At the r²SCAN+D3(BJ) level, HfRuI2Br4 (No. 12) shows a maximum zone-centre phonon frequency ω_max of the modelled cell of 243.2 cm⁻¹. At the r2SCAN level, ZrTiAg2In2 (No. 115) shows a maximum zone-centre phonon frequency ω_max of the modelled cell of 209.7 cm⁻¹ and an alloy formation enthalpy from the F-43m parent compounds ZrAgIn and TiAgIn of 10.13 meV/atom. According to r2SCAN, Ca2Bi2AlBO8 (No. 8) has a maximum zone-centre phonon frequency ω_max of the modelled cell of 1221 cm⁻¹. According to MACE-MPA-0+D3(BJ) (machine-learned potential), TiSnO4 (No. 109) has a maximum zone-centre phonon frequency ω_max of the modelled cell of 760.9 cm⁻¹ and an alloy formation enthalpy from the P42/mnm parent compounds SnO2 and TiO2 of 41.00 meV/atom. At the LDA level, Si5Ge3 (No. 8) shows a maximum zone-centre phonon frequency ω_max of the modelled cell of 485.0 cm⁻¹. According to SevenNet-0 (machine-learned potential), TaMnIrTl (No. 216) has a maximum zone-centre phonon frequency ω_max of the modelled cell of 177.0 cm⁻¹. According to r2SCAN, MnHgCl2 (No. 12) ((010) plane strained biaxially by +2.4%, remaining dimensions unchanged) has a maximum zone-centre phonon frequency ω_max of the modelled cell of 258.3 cm⁻¹ and a largest atomic spin magnetic moment of 4.565 μ_B. According to r2SCAN, BaMnSO (No. 11) ((010) in-plane biaxial strain of +1%) has a maximum zone-centre phonon frequency ω_max of the modelled cell of 633.3 cm⁻¹, a largest atomic spin magnetic moment of 3.889 μ_B, a strain energy per atom of 1.823 meV/atom and an average in-plane stress (tensile positive) of 1.417 GPa. According to r2SCAN, Ca6Se3S2 (C2/m) has a maximum zone-centre phonon frequency ω_max of the modelled cell of 253.9 cm⁻¹ and an alloy formation enthalpy from the C2/m parent compounds Ca6S5 and Ca6Se5 of 6.470 meV/atom. According to r2SCAN, Hg3STe2 (No. 9) has a maximum zone-centre phonon frequency ω_max of the modelled cell of 240.8 cm⁻¹. At the EAM (force field) level, CoMo3 (C2/m) shows a maximum zone-centre phonon frequency ω_max of the modelled cell of 284.4 cm⁻¹. At the PBEsol level, MgCd3Se4 (No. 215) shows a maximum zone-centre phonon frequency ω_max of the modelled cell of 274.6 cm⁻¹. At the PET-OMat-S (machine-learned potential) level, Cs2TeCl4IBr (I4mm) shows a maximum zone-centre phonon frequency ω_max of the modelled cell of 252.6 cm⁻¹. At the HSE06 level, Ba2SrCa3As6 (R32) shows a maximum zone-centre phonon frequency ω_max of the modelled cell of 232.7 cm⁻¹ and an alloy formation enthalpy from the P-6m2 parent compounds BaCaAs2 and SrCaAs2 of 6.178 meV/atom. According to MACE-MPA-0 (machine-learned potential), ScNi2Si2 (No. 139) (lattice fixed to that of EuNi2Si2) has a maximum zone-centre phonon frequency ω_max of the modelled cell of 338.9 cm⁻¹. At the SevenNet-0 (machine-learned potential) level, Ba3SrTaNbO9 (No. 156) shows a maximum zone-centre phonon frequency ω_max of the modelled cell of 797.5 cm⁻¹. According to r2SCAN, GeSe2 (No. 152) has a maximum zone-centre phonon frequency ω_max of the modelled cell of 284.9 cm⁻¹. At the PBEsol level, Fr2In2I3Br (No. 6) shows a maximum zone-centre phonon frequency ω_max of the modelled cell of 76.76 cm⁻¹. At the PET-OMat-S (machine-learned potential) level, GdRbS2 (R-3m) shows a maximum zone-centre phonon frequency ω_max of the modelled cell of 255.1 cm⁻¹. According to HISS, Pt8NiAu (No. 83) (remark: doubtful) has a maximum zone-centre phonon frequency ω_max of the modelled cell of 195.4 cm⁻¹. At the r2SCAN level, GeN (No. 58) shows a maximum zone-centre phonon frequency ω_max of the modelled cell of 869.0 cm⁻¹. According to r2SCAN, Ti2HgI3Br (No. 8) has a maximum zone-centre phonon frequency ω_max of the modelled cell of 282.7 cm⁻¹ and an alloy formation enthalpy from the C2/m parent compounds Ti2HgBr4 and Ti2HgI4 of 9.631 meV/atom. At the SevenNet-0+D3(BJ) (machine-learned potential) level, Cd2HgSeTeS (C2) shows a maximum zone-centre phonon frequency ω_max of the modelled cell of 246.3 cm⁻¹ and an alloy formation enthalpy from the Imm2 parent compounds Cd2HgSeTe2 and Cd2HgSeS2 of 2.999 meV/atom. According to HSE06, Cu2CdSiSe2Te2 (No. 5) has a maximum zone-centre phonon frequency ω_max of the modelled cell of 400.7 cm⁻¹. According to PET-OMat-S (machine-learned potential), CrV2ScN (No. 123) has a maximum zone-centre phonon frequency ω_max of the modelled cell of 699.1 cm⁻¹. At the r2SCAN level, InGa2AlN2P2 (No. 6) shows a maximum zone-centre phonon frequency ω_max of the modelled cell of 523.8 cm⁻¹ and an alloy formation enthalpy from the Amm2 parent compounds Ga3AlN2P2 and In3AlN2P2 of 15.11 meV/atom. According to r2SCAN, AlIn3Sb2Bi2 (No. 42) has a maximum zone-centre phonon frequency ω_max of the modelled cell of 282.7 cm⁻¹ and an alloy formation enthalpy from the P-4m2 parent compounds In2SbBi and Al2SbBi of 3.386 meV/atom. At the HSE06 level, Al3InGa2As2P4 (C2) shows a maximum zone-centre phonon frequency ω_max of the modelled cell of 438.0 cm⁻¹ and an alloy formation enthalpy from the I-4m2 parent compounds In2GaAsP2 and Al2GaAsP2 of 3.308 meV/atom. At the SevenNet-0 (machine-learned potential) level, BiSbS2O6F2 (No. 6) shows a maximum zone-centre phonon frequency ω_max of the modelled cell of 892.3 cm⁻¹. According to LDA, ScBrCl2 (P1) has a maximum zone-centre phonon frequency ω_max of the modelled cell of 357.7 cm⁻¹. At the PET-OMat-S (machine-learned potential) level, GdCo2Si2 (No. 139) shows a maximum zone-centre phonon frequency ω_max of the modelled cell of 383.4 cm⁻¹. According to HSE06+D3, Hf3S5Te (R3) has a maximum zone-centre phonon frequency ω_max of the modelled cell of 321.9 cm⁻¹.